Simulation summary

Task: estimate the DFT (r2SCAN) result for HoScRe3Os (#186).
Answer: average volume per atom 17.6 Å³/atom

Q: What does r2SCAN+rVV10 give for Bi2Sc2In2S9 (P21/m)?
A: The average volume per atom is 23.1 Å³/atom.